{"compound": "O vacancy near the a-Al2O3/SnO(001) interface", "system": "2.7 Å into the SnO from interface 1", "method": "r2SCAN+rVV10", "remark": "one site in one model; one charge is only metastable; includes a wider rearrangement of the stack; an unsure charge correction; the same calculation in HSE06 missed its lab check", "defect transition level (+2/+1) above EV of SnO [eV]": 0.84, "defect transition level (+1/0) above EV of SnO [eV]": 1.57}